## TiVC (space group I41md), (110) surface, 4.3 Å film
vdW-DF-cx results
density of states within about 0.2 eV of the Fermi level: 0.720 states/eV per atom